Relaxed structures from a DFT study of these cases:
- solid Ta(hmds)(CH2tBu)2(C3H9NSi) (CH2tBu has SMILES CC(C)(C)[CH2-], C3H9NSi has SMILES C[Si](C)(C)[N-2]); molecular crystal
- gaseous Ta(hmds)(CH2tBu)2(C3H9NSi) (CH2tBu has SMILES CC(C)(C)[CH2-], C3H9NSi has SMILES C[Si](C)(C)[N-2])

They can include metastable forms, forms that only their symmetry keeps from distorting, and reference structures, such as a clean host or a free molecule. Many lattices were held, and may come from another functional.

The crystal (TaSi3C19H49N2), relaxed in rev-vdW-DF2 with the lattice free:
{"group": "P-1", "cell": {"a": 11.48, "b": 11.835, "c": 20.182, "alpha": 90.01, "beta": 90.01, "gamma": 94.05}, "sites": [["C", "2i", 0.0023, 0.18, 0.1052], ["C", "2i", 0.0378, 0.0077, 0.3229], ["C", "2i", 0.0384, 0.3481, 0.3461], ["C", "2i", 0.0386, 0.0641, 0.1283], ["C", "2i", 0.042, 0.154, 0.5449], ["C", "2i", 0.0646, 0.5484, 0.1859], ["C", "2i", 0.0697, 0.8338, 0.9588], ["C", "2i", 0.0704, 0.7657, 0.8406], ["C", "2i", 0.0804, 0.7493, 0.1471], ["C", "2i", 0.0831, 0.3576, 0.6365], ["C", "2i", 0.095, 0.6421, 0.4777], ["C", "2i", 0.113, 0.2575, 0.0912], ["C", "2i", 0.1475, 0.6428, 0.1567], ["C", "2i", 0.1908, 0.6035, 0.0889], ["C", "2i", 0.224, 0.1795, 0.7835], ["C", "2i", 0.2337, 0.5514, 0.7636], ["C", "2i", 0.2415, 0.1412, 0.9329], ["C", "2i", 0.2465, 0.5011, 0.9122], ["C", "2i", 0.2472, 0.8297, 0.7031], ["C", "2i", 0.2525, 0.6704, 0.2031], ["C", "2i", 0.2539, 0.999, 0.4124], ["C", "2i", 0.2589, 0.3588, 0.4329], ["C", "2i", 0.266, 0.9485, 0.2638], ["C", "2i", 0.2762, 0.3203, 0.2835], ["C", "2i", 0.3088, 0.8966, 0.5888], ["C", "2i", 0.3522, 0.8571, 0.6566], ["C", "2i", 0.3869, 0.2421, 0.5912], ["C", "2i", 0.4058, 0.8571, 0.9775], ["C", "2i", 0.4167, 0.1421, 0.137], ["C", "2i", 0.4191, 0.7505, 0.6469], ["C", "2i", 0.4299, 0.7342, 0.3405], ["C", "2i", 0.4305, 0.6666, 0.4588], ["C", "2i", 0.4354, 0.9514, 0.6858], ["C", "2i", 0.4567, 0.3463, 0.0459], ["C", "2i", 0.4609, 0.4357, 0.628], ["C", "2i", 0.4619, 0.4919, 0.8223], ["C", "2i", 0.462, 0.152, 0.8461], ["C", "2i", 0.4974, 0.3198, 0.6052], ["H", "2i", 0.0031, 0.7314, 0.1152], ["H", "2i", 0.0041, 0.361, 0.2959], ["H", "2i", 0.0067, 0.9675, 0.6316], ["H", "2i", 0.0079, 0.4737, 0.8487], ["H", "2i", 0.0147, 0.6059, 0.6189], ["H", "2i", 0.0172, 0.8672, 0.9992], ["H", "2i", 0.0206, 0.9092, 0.4782], ["H", "2i", 0.0225, 0.7671, 0.7924], ["H", "2i", 0.0236, 0.6045, 0.509], ["H", "2i", 0.0253, 0.257, 0.3578], ["H", "2i", 0.0257, 0.0432, 0.7078], ["H", "2i", 0.0269, 0.5751, 0.2332], ["H", "2i", 0.0384, 0.9922, 0.8582], ["H", "2i", 0.0451, 0.4286, 0.6619], ["H", "2i", 0.0501, 0.7806, 0.1952], ["H", "2i", 0.0635, 0.0858, 0.2951], ["H", "2i", 0.0736, 0.6742, 0.8523], ["H", "2i", 0.0867, 0.0226, 0.0888], ["H", "2i", 0.0902, 0.3406, 0.0722], ["H", "2i", 0.0952, 0.1941, 0.5046], ["H", "2i", 0.0962, 0.0732, 0.172], ["H", "2i", 0.0993, 0.7516, 0.9753], ["H", "2i", 0.1013, 0.1095, 0.577], ["H", "2i", 0.1105, 0.4713, 0.1954], ["H", "2i", 0.1173, 0.5858, 0.0542], ["H", "2i", 0.1239, 0.3056, 0.6742], ["H", "2i", 0.1291, 0.158, 0.7855], ["H", "2i", 0.1359, 0.8179, 0.1235], ["H", "2i", 0.1429, 0.5733, 0.4567], ["H", "2i", 0.1474, 0.8924, 0.9513], ["H", "2i", 0.1484, 0.112, 0.9367], ["H", "2i", 0.1514, 0.5939, 0.764], ["H", "2i", 0.1529, 0.393, 0.6033], ["H", "2i", 0.1552, 0.6939, 0.5099], ["H", "2i", 0.165, 0.2723, 0.1368], ["H", "2i", 0.1688, 0.2195, 0.0541], ["H", "2i", 0.169, 0.5466, 0.9251], ["H", "2i", 0.1877, 0.9003, 0.7001], ["H", "2i", 0.1954, 0.7538, 0.6839], ["H", "2i", 0.1993, 0.0014, 0.4572], ["H", "2i", 0.2075, 0.4602, 0.7589], ["H", "2i", 0.2124, 0.3968, 0.4742], ["H", "2i", 0.2162, 0.4129, 0.9001], ["H", "2i", 0.2175, 0.9229, 0.2185], ["H", "2i", 0.2368, 0.5252, 0.094], ["H", "2i", 0.2385, 0.2722, 0.7894], ["H", "2i", 0.2453, 0.3428, 0.2338], ["H", "2i", 0.2475, 0.8315, 0.5663], ["H", "2i", 0.2485, 0.2338, 0.94], ["H", "2i", 0.2519, 0.6687, 0.0664], ["H", "2i", 0.2521, 0.2661, 0.44], ["H", "2i", 0.2551, 0.1572, 0.7338], ["H", "2i", 0.2615, 0.2277, 0.2893], ["H", "2i", 0.263, 0.975, 0.594], ["H", "2i", 0.282, 0.5769, 0.7182], ["H", "2i", 0.2841, 0.0872, 0.4001], ["H", "2i", 0.2879, 0.1029, 0.9742], ["H", "2i", 0.2919, 0.0398, 0.259], ["H", "2i", 0.3014, 0.499, 0.957], ["H", "2i", 0.3042, 0.7464, 0.184], ["H", "2i", 0.3122, 0.6, 0.2001], ["H", "2i", 0.3311, 0.2799, 0.554], ["H", "2i", 0.3315, 0.9536, 0.4252], ["H", "2i", 0.3348, 0.2274, 0.6367], ["H", "2i", 0.346, 0.8048, 0.0097], ["H", "2i", 0.3468, 0.1068, 0.1038], ["H", "2i", 0.3484, 0.9062, 0.2641], ["H", "2i", 0.3519, 0.3881, 0.4368], ["H", "2i", 0.3529, 0.6078, 0.4513], ["H", "2i", 0.3575, 0.9258, 0.9568], ["H", "2i", 0.3634, 0.682, 0.6233], ["H", "2i", 0.3712, 0.3416, 0.2856], ["H", "2i", 0.376, 0.1937, 0.1749], ["H", "2i", 0.3822, 0.9141, 0.5541], ["H", "2i", 0.3896, 0.0286, 0.6954], ["H", "2i", 0.3978, 0.3906, 0.0784], ["H", "2i", 0.4006, 0.7488, 0.4751], ["H", "2i", 0.403, 0.3064, 0.0058], ["H", "2i", 0.4031, 0.4267, 0.6717], ["H", "2i", 0.4098, 0.159, 0.5722], ["H", "2i", 0.4129, 0.4771, 0.5884], ["H", "2i", 0.4268, 0.8258, 0.3521], ["H", "2i", 0.4358, 0.4136, 0.7947], ["H", "2i", 0.4494, 0.7192, 0.695], ["H", "2i", 0.455, 0.071, 0.1621], ["H", "2i", 0.4622, 0.5079, 0.3584], ["H", "2i", 0.4731, 0.9246, 0.733], ["H", "2i", 0.4747, 0.4575, 0.2086], ["H", "2i", 0.475, 0.2431, 0.8578], ["H", "2i", 0.4773, 0.8947, 0.0087], ["H", "2i", 0.4778, 0.7325, 0.2923], ["H", "2i", 0.4811, 0.5904, 0.9772], ["H", "2i", 0.4829, 0.6334, 0.4993], ["H", "2i", 0.4849, 0.8939, 0.1189], ["H", "2i", 0.4923, 0.0265, 0.3489], ["H", "2i", 0.4932, 0.5328, 0.1323], ["H", "2i", 0.4963, 0.139, 0.7959], ["H", "2i", 0.4963, 0.7683, 0.615], ["N", "2i", 0.141, 0.7838, 0.355], ["N", "2i", 0.218, 0.5414, 0.3373], ["N", "2i", 0.2825, 0.9585, 0.8373], ["N", "2i", 0.3594, 0.716, 0.8545], ["Si", "2i", 0.0315, 0.7297, 0.411], ["Si", "2i", 0.1722, 0.9301, 0.3404], ["Si", "2i", 0.1977, 0.3971, 0.3499], ["Si", "2i", 0.3027, 0.1029, 0.8499], ["Si", "2i", 0.3279, 0.5698, 0.8401], ["Si", "2i", 0.4691, 0.7701, 0.9105], ["Ta", "2i", 0.2482, 0.8153, 0.8104], ["Ta", "2i", 0.252, 0.6847, 0.3105]]}

A free molecule (19 C, 49 H, 2 N, 3 Si and 1 Ta atoms), relaxed in rev-vdW-DF2:
74
pbc="F F F"
H 0.14 2.704 -1.54
H -0.617 3.965 -0.539
H -0.798 4.013 -2.313
H -3.103 1.042 -2.567
H -1.327 0.959 -2.725
H -2.236 2.287 -3.499
H -3.308 4.104 -2.105
H -3.16 4.079 -0.327
H -4.179 2.873 -1.152
H 1.74 -1.94 4.003
H 1.706 -1.199 2.378
H 0.935 -2.784 2.654
H -1.172 -2.944 4.081
H -1.924 -1.467 4.739
H -0.377 -2.054 5.406
H -0.856 0.797 4.33
H 0.613 0.933 3.328
H 0.704 0.206 4.957
H 3.749 1.76 -1.015
H 4.086 3.296 -0.183
H 2.632 3.137 -1.195
H 3.081 0.838 3.124
H 4.383 1.843 2.443
H 3.998 0.269 1.709
H 0.95 4.094 1.268
H 2.446 4.223 2.227
H 1.081 3.251 2.831
H 2.79 -1.007 0.08
H 3.721 -1.853 -1.189
H 2.535 -2.746 -0.205
H 1.007 0.352 -3.689
H 2.746 0.184 -3.346
H 1.698 1.076 -2.214
H 2.504 -2.867 -3.577
H 0.852 -2.548 -4.136
H 1.151 -3.758 -2.859
H -3.046 -1.526 0.429
H -3.502 -0.853 -1.161
H -3.844 -2.547 -0.763
H -2.954 -2.898 -3.406
H -1.255 -3.158 -3.852
H -1.915 -1.503 -3.779
H -1.961 -4.77 -0.95
H -0.218 -4.5 -1.183
H -0.994 -4.009 0.338
H -2.95 1.073 0.023
H -1.869 2.227 0.821
H -1.999 -0.414 2.416
H -1.371 -1.961 1.847
N 1.038 0.962 0.612
N -0.175 -1.263 -1.152
C -0.75 3.342 -1.439
C -2.18 1.646 -2.603
C -3.239 3.444 -1.224
C 1.124 -1.792 3.1
C -0.962 -1.937 4.478
C 0.084 0.293 4.049
C -2.029 2.499 -1.333
C -0.198 -1.089 3.445
C 3.282 2.604 -0.484
C 3.557 1.159 2.185
C 1.638 3.537 1.924
C 2.736 -1.78 -0.699
C 1.745 0.206 -2.883
C 1.456 -2.774 -3.245
C -3.099 -1.74 -0.649
C -1.933 -2.495 -3.299
C -1.135 -4.067 -0.754
C -1.971 1.588 -0.086
C -1.048 -0.946 2.166
Si 2.339 2.029 1.041
Si 1.401 -1.392 -1.961
Si -1.515 -2.369 -1.468
Ta -0.483 0.055 0.319
